intermetallic Sc$_3$Rh$_2$, slab cut parallel to the (0001) plane, thickness ~11 Å, Zr replacing the outermost Sc atoms / MS1 / vacuum work function: 2.6 eV
La2BiTe in I41/amd, (110) surface, 9.2 Å film / r²SCAN+SOC / vacuum work function: 3.0 eV
TaSSe, V$_{\mathrm{S}}^{0}$ in a sheet, 36-atom supercell / r²SCAN (remark: doubtful) / vacuum work function: 5.6 eV
RuI$_3$ (ruthenium(III) iodide) in P$\bar{3}$1m, 2D form, 1L nanosheet / MGGAC / vacuum work function: 5.7 eV
intermetallic Sc$_2$HfIn in P4/mmm, (110) surface, 4.6 Å thin film / LDA / vacuum work function: 3.3 eV
InBiTe2 in R-3m, (11-20) surface, 6.7 Å film / vdW-DF-cx (remark: doubtful) / vacuum work function: 4.2 eV
intermetallic CrIr$_5$ in Cmmm, (010) surface, 17.0 Å thin film / GGA-PBEsol / vacuum work function: 5.3 eV
intermetallic BaAg$_3$Sn in I4mm, (100) surface, 5.0 Å thin film / GGA-PBEsol / vacuum work function: 3.5 eV
Ca4Zn3In in I4/mmm, (100) surface, 13.0 Å film / HSE06 / vacuum work function: 3.2 eV
Rh3Cu in P-6m2, (11-20) surface, 4.0 Å film / HSE12 / vacuum work function: 4.1 eV
Ir5CoAl4, (110) film, about 8 Å thick, with Cu for the outermost Co / r²SCAN / vacuum work function: 5.1 eV
intermetallic Ta$_6$Ru$_5$Rh in C2/m, (100) surface, 12.5 Å thin film / GGA-PBEsol / vacuum work function: 4.6 eV